First-principles data

1. GaNb3Si5 (03-32) surface (P3_121): DFT-r2SCAN surface energy 2.14 J m-2
2. Sn12CdSr3O16 (10-10) surface (P3): DFT-r2SCAN surface energy 0.34 J m-2
3. Lu3As5O12 (P1), (10-1) surface: DFT-r2SCAN surface energy 0.67 J m-2
4. Au3CuY3CaSi4 (20-1) surface (C2/m): DFT-r2SCAN surface energy 1.21 J m-2